First-principles data

With rVV10, we obtain for a sheet of ZrGeSeTe3 in Cmc21 (1 layer) an electron affinity (EA) of 4.12 eV.
With DFT (r2SCAN), we obtain for the point defect Fe<sub>Ga</sub> in ordered In<sub>0.75</sub>Ga<sub>0.25</sub>P in Pm (sublattice concentration 1/4) a net spin magnetisation per cell of 5 μB and a largest local magnetic moment (spin contribution) of 3.594 μB.
With optB88-vdW, we obtain for a neutral Al vacancy in Sc4AgZn2Al in R-3m (32-atom cell, from the pure elements) (remark: doubtful: it includes the strain energy of another functional's geometry) a formation energy of 1.91 eV.
Calculations on Sc<sub>2</sub>Se<sub>3</sub> (scandium sesquiselenide) in R-3 with hybrid DFT (HSE06) yield a theoretical largest eigenvalue gap in the neighborhood of the Fermi level of 1.842 eV and a theoretical HOMO-LUMO gap of 1.842 eV. When Sc2Se3 (Fddd) is measured, the band gap is 2.13 eV.
Calculations on the (110) surface of CaCuAs in I41md (7.2 Å film) with DFT (r2SCAN) yield a specific surface energy of 0.84 J/m^2.
With hybrid DFT (HSE06), we obtain for Mg substituting for Au in B11 TiAu in P4/nmm (1 in 16) (remark: doubtful: it includes the strain energy of another functional's geometry) a substitution energy of 0.61 eV.
With r2SCAN+rVV10, we obtain for the (010) surface of intermetallic La<sub>2</sub>CoAg in P2<sub>1</sub>/m (slab thickness = 6.7 Å) a specific surface energy of 0.83 J/m^2.
Calculations on MnZnAsO in P4mm with PBEsol+U (remark: doubtful) yield an electronic DOS in a window of about ±0.4 eV centered on the Fermi energy of 0.319 states/eV per atom.
Calculations on the (10-10) surface of Zr<sub>6</sub>AlAs<sub>2</sub> (zirconium aluminum arsenide) in P-62m (slab thickness = 19.0 Å) with DFT (r2SCAN) yield a mean NN distance of 2.786 angstrom, a slab thickness d between the centres of the outermost atoms of 17.39 angstrom and a min. internuclear distance of 2.702 angstrom.
Calculations on PbY<sub>3</sub>GeSi<sub>2</sub> in P-1 with vdW-DF-C09 yield an electronic DOS in a window of about ±0.4 eV centered on the Fermi energy of 0.458 states/eV per atom.
Calculations on intermetallic CaRuZn in C2/m with HISS yield an electronic DOS in a window of about ±0.4 eV centered on the Fermi energy of 0.407 states/eV per atom.
Calculations on a two-dimensional (2D) nanosheet of Ta<sub>3</sub>TeI<sub>7</sub> in P6<sub>3</sub>mc (layer count 2) with MGGAC yield a theoretical E<sub>g</sub> of 0.17 eV.
With DFT (r2SCAN), we obtain for the (100) surface of Sc2Zn2Sn in P4/mbm (13.6 Å film) an electronic DOS in a window of about ±0.2 eV centered on the Fermi energy of 0.626 states/eV per atom.
With DFT (r2SCAN), we obtain for the (010) surface of Cu2SiSeTe2 in Cmc21 (3.5 Å film) an IP of 4.94 eV.
With DFT-PBEsol, we obtain for AgNb<sub>3</sub>O<sub>8</sub> (silver niobium oxide) in Cm a bulk modulus B<sub>0</sub> of 118 GPa.
Calculations on Ru3IrS8 in R-3 with hybrid DFT (HSE06) (remark: doubtful: it includes the strain energy of another functional's geometry) yield a formation energy per atom of -0.68 eV/atom.